Simulation summary

r2SCAN meta-GGA run on Au₂Cu₂Mg in C2/m finished: density of states at the Fermi level with spin-orbit coupling = 0.28 per eV per atom
r2SCAN+rVV10 run on BaBiNa in P6̄2m finished: electron effective mass = 0.13 m_0
r2SCAN meta-GGA run on AlMg₃ in Pm3̄m (remark: metallic, and in good metals electrons carry most of the heat) finished: electron thermal conductivity ke at 300 K (WF law) = 130 W/m·K, Pugh's ratio B/G = 1.74, speed of longitudinal sound waves = 6.52 km/s, transverse speed of sound = 3.72 km/s, mean sound speed = 4.13 km/s, Debye temperature (ΘD) = 448 K, minimum lattice contribution to the thermal conductivity = 1.0 W/m·K
r2SCAN meta-GGA run on Mo₂O₇Rb₂ in Ama2 finished: stiffness matrix element C11 = 52.1 GPa, stiffness matrix element C12 = 17.0 GPa, stiffness matrix element C13 = 19.6 GPa, stiffness matrix element C22 = 48.8 GPa, stiffness matrix element C23 = 19.1 GPa, stiffness matrix element C33 = 40.5 GPa